| Formula | Space group | Case | Method | Remark | Result |
|---|---|---|---|---|---|
| Ca4PbO5 | I4/m | - | DD-r2SCANH with spin-orbit coupling | - | bandgap difference (lowest direct − fundamental, DD-r2SCANH) 0.00 eV |
| Zn3Ga4Al3Ge3N13 | P63 | - | HSE06 | - | calculated lowest direct bandgap 3.33 eV; calculated Eg^SOC 3.32 eV |
| Ba4Ga3TcO12 | Im-3m | - | r2SCAN | - | density ρ 6.79 g cm⁻³; energy relative to competing phases 71 meV/atom; energy of cohesion 5.23 eV/atom |
| Nb8W5Ir3 | Pmmm | - | r2SCAN | - | total magnetic moment per atom 0.00 Bohr magnetons per atom |
| SrBi2Se4 | R-3m | - | HSE06 with spin-orbit coupling | - | calculated band gap 0.52 eV |
| BaAl2Te4 | P4/nbm | start: r²SCAN | GW (G₀W₀@r2SCAN) | - | calculated band gap 2.88 eV |
| Ni3Ge2 | R-3m | - | r2SCAN | - | total magnetic moment per atom 0.00 Bohr magnetons per atom |
| MgRhIn2 | Cmcm | (010) surface | r2SCAN | - | E_surf 0.81 J/m^2 |
| La2SiO3S2 | I4/m | - | r2SCAN | - | bulk modulus B0 96 GPa |
| Zn2VO4 | Imma | - | r2SCAN | - | volume 10.5 Å³ per atom |
| Pb2Ac2O7 | Fd-3m | (211) slab | r2SCAN+rVV10 | may be polar | E_surf 1.59 J/m^2 |
| ScFeGe | Pnma | - | r2SCAN | - | formation enthalpy -0.58 eV/atom |
| Na18Mg18RhSnBi16 | P4mm | (001) slab | r2SCAN | on the first side of (001), next to Rh | DFT-r2SCAN reaction barrier for CH4 dissociation starting from the free molecule and clean surface 0.64 eV; kinetic barrier to dissociation of surface-bound CH4 with the r2SCAN meta-GGA 0.76 eV; ETS for CH4 dissociation in r2SCAN 0.64 eV |
| Hf2ZnGa3 | Cmmm | - | r2SCAN | - | formation enthalpy -0.45 eV/atom |
| Lu3V7WSiO24 | P1 | - | HSE06 | the magnetic order is undecided | maximum on-site magnetic moment 0.74 μB; saturation magnetization 0.17 T; energy by which FM order is favored over the best competing order 0.0 meV per magnetic atom |
| Lu3Cu3Sb4 | I-43d | - | r2SCAN+rVV10 | - | volume 20.8 Å³ per atom |
| Ni21B6Sb2 | Fm-3m | (111) slab | r2SCAN | - | H2O adsorption energy ΔE_ads in the molecular state from r2SCAN -0.60 eV |
| Sc8Ti13C19 | P-3 | - | r2SCAN | - | density ρ 4.20 g cm⁻³; energy relative to competing phases 118 meV/atom; energy of cohesion 6.69 eV/atom; total density of states (TDOS) at EF 0.10 per eV per atom |
| Ba2La8Al2O3Te2 | I4/mmm | - | r2SCAN+rVV10 | - | volume 27.7 Å³ per atom |
| LaNdCu2O2Se2 | Pmma | (112) slab, slab: large | the study of adsorption in HSE06+D4 (starting from r2SCAN's structures) | - | energy of adsorption of CO from the D4-corrected HSE06 hybrid functional -0.59 eV |
| Bi23MoSbAs7Te24 | Cm | (001) surface | r2SCAN+rVV10 | - | E_surf 0.29 J/m^2 |
| CsLa3Te4 | R-3m | (0001) surface | r2SCAN+rVV10 | - | E_surf 0.43 J/m^2 |
| Pd2AuAl | P4/nmm | - | r2SCAN | - | total magnetic moment per atom 0.00 Bohr magnetons per atom |
| FePd5 | Cmmm | (131) slab | r2SCAN | - | E_surf 1.58 J/m^2 |